First-principles data

Within HSE06 on r²SCAN geometries, an In atom (bonded to 5 O; 3.58 Å from the defect) at an O vacancy holding one H (charge -1; as H on metal; the missing O was bonded to 2 In and 1 Ga; nearest metals Ga at 2.1 Å, Ga at 2.3 Å, In at 2.6 Å, In at 2.8 Å and In at 3.5 Å) in InGaZnO4 (amorphous) (remark: such values missed their lab check, which had only other elements; a learned potential made the glass; it may ionize in a larger cell; metals trap two of the electrons, and in HSE06 such forms are almost never as stable as charge +1) is found to have a ¹¹⁵In nuclear quadrupole coupling constant (C_Q) of 132 MHz. Within rev-vdW-DF2, atomic H adsorbed on Ru(0001) precovered with 1.3 chd per nm² (1.59 nm² cell, chd: 1,3-cyclohexadiene) (remark: this method missed its lab check on clean surfaces; the search may have missed a lower arrangement of the layer; the clean surface's cell may differ in width) is found to have a change in E_ads with respect to the pristine surface (positive = less strongly bound) of 0.02 eV. a 2-atom Pt cluster on W(110) (lowest heaped or upright form) was studied in r²SCAN+rVV10, where its r_min(Pt-Pt) within the cluster equals 2.33 angstrom, its d_min(W_surf) equals 2.50 angstrom, its Σq_Bader over the cluster atoms equals -1.04 e, its sum of the Hirshfeld spin moments of the cluster atoms equals 0.0 μB and its binding energy of the cluster to the surface, relative to the free cluster in the same frozen geometry (positive if bound) equals 6.14 eV. Within r²SCAN with HSE06 band edges, an As_Ce center in ceria (CeO2) (Fm-3m) (under the most favourable growth conditions for the dopant, Δμ_As = -1.98 eV and Δμ_Ce = -8.97 eV relative to the elemental phases) (remark: not checked against measurements) is found to have a defect formation energy at the valence band maximum (q = +1) of -0.76 eV and a defect formation energy at mid-gap of 1.05 eV. the product-side complex on the gas-phase ligand-exchange pathway from Ga(CH3)3 + AlH(CH3)2 to GaH(CH3)2 + Al(CH3)3 (S = 0) was studied in ωB97M-V//ωB97X-D3(BJ) (remark: not checked against measurements), where its H_rel (298 K, separated reactants as zero) equals -96.8 kJ/mol. Within DD-RSH-CAM, C on Mg's site in MgO (Fm-3m) is found to have a shortest C–O bond length, q = +2 of 1.27 angstrom, a carbon displacement from the lattice site in the +2 charge state of 0.99 angstrom, a shortest C–O bond length, q = +1 of 1.38 angstrom, a carbon displacement from the lattice site in the +1 charge state of 0.76 angstrom, a shortest C–O bond length, q = 0 of 1.19 angstrom and a carbon displacement from the lattice site in the 0 charge state of 0.49 angstrom. An In atom (with a share of the trapped electrons; neighbours O at 2.15, 2.16, 2.23, 2.27 and 2.30 Å; nearest metal In at 2.96 Å; 4.3 Å from the defect) at interstitial H (charge -1; as a hydroxyl; nearest metals In at 2.7 Å, In at 2.8 Å, In at 2.8 Å, Ga at 2.9 Å and Zn at 3.3 Å) in amorphous indium gallium zinc oxide with an atomic ratio of In:Ga:Zn = 3:1:2 was studied in r2SCAN (remark: such values missed their lab check, which had only other elements; a learned potential made the glass; it may ionize in a larger cell; metals trap two of the electrons, and in HSE06 such forms are almost never as stable as charge +1), where its ¹¹⁵In nuclear quadrupole coupling constant (C_Q) equals 168 MHz and its electric field gradient asymmetry parameter equals 0.26. 4H-SiC (P63mc) with Te on 2.78% of the C sites (1.3×10²¹ cm⁻³) (periodic array of neutral dopants, site beside 4 Si (hexagonal), at the undoped r2SCAN lattice, site symmetry m, no spin-orbit coupling) was studied in LAK on r²SCAN geometries (remark: not checked against measurements; another form is close in energy, and other methods may prefer it; one dopant per cell can't show mixed charge states), where its number of mobile carriers per dopant in the bands of the host equals 0.00.